DFT results

At the PBEsol on HSE06 geometries level, the point defect C_O in alpha-alumina (R-3c) (charge +1, spin 1/2, about C1 symmetry, nucleus: Al with 5 O at 1.81 to 2.06 Å, 2.41 Å from the atom with the most spin) (remark: this charge is never the stable one) shows a ²⁷Al C_Q of 5.47 MHz and an atomic spin population (Voronoi partitioning) of 0.040 electrons.